DFT results

Crystal; Symmetry; Case; Theory; Remark; Result
trigonal K2CsAt3; #164; (10-10) surface, 18.1 Å thick film; r²SCAN; -; surface energy 0.26 J m⁻²
Y2ZnMnO6; C2/m; -; r²SCAN-L; -; "calculated largest energy gap near the Fermi level 2.101 eV; calculated ε(lowest unoccupied) − ε(highest occupied) 2.101 eV"
monoclinic ScRh2Pt2In3 intermetallic; #8; -; PBEsol+DMFT; -; "largest paramagnetic-state d-shell local moment at long times 0.064 μ_B; largest unscreened (instantaneous) d-shell local moment 1.151 μ_B; m*/m_band 1.055"
K2CuNiF6; I4/mmm; -; optB88-vdW; -; calculated ε(lowest unoccupied) − ε(highest occupied) 0.000 eV
Cu3AsS4; I-42m; Bi substituting for S, 1 in 16; DFT-LDA; -; density of states within about 0.4 eV of the Fermi energy 0.329 states/eV per atom
rhombohedral copper cobalt nickel sulfide CuCo3Ni2S8; #160; neutral vacancy on the Ni sublattice (6-fold site), supercell size: 28 atoms; r²SCAN; -; "average outward relaxation of the first-neighbor shell around the defect 0.015 Å; maximum host-atom displacement 0.087 Å"
tetragonal magnesium carbide MgC2; #136; -; HSE; -; "calculated largest energy gap near the Fermi level 3.793 eV; calculated ε(lowest unoccupied) − ε(highest occupied) 3.793 eV"
tetragonal La4AsTe3; #139; substitutional Cl on the Te site (site 1 of 2), doped with 8.33% chlorine; r²SCAN; -; "lattice parameter along the a axis 6.392 Å; c-axis lattice parameter 12.84 Å; ⟨dNN⟩ (dopant site, 6-fold coordination) 3.270 Å; atomic volume change ΔΩ/Ω0 -1.109 %"
cubic LiTaCoAl intermetallic; #216; (110) surface, 16.6 Å thick film; DFT-LDA; doubtful: it includes the strain energy of another functional's geometry; surface energy 2.48 J m⁻²
trigonal rubidium scandium mercury bromide RbScHgBr6; #149; -; PET-OMAD-S (machine-learned potential); -; lowest optical phonon frequency at Γ (imaginary shown as negative) 23.17 cm^-1
α-WP2; -; neutral vacancy on the P sublattice (6-fold site), 36-atom cell, W-rich growth conditions; HSE; doubtful: it includes the strain energy of another functional's geometry; energy of formation 2.17 eV
cubic ruthenium palladium antimonide RuPdSb; #216; -; HSE; -; "VRH Poisson's ratio 0.357; longitudinal acoustic velocity (polycrystalline average) 4.879 km s⁻¹; transverse acoustic velocity vT in polycrystalline form 2.299 km s⁻¹; Debye temperature ΘD from the average sound velocity 293.0 K"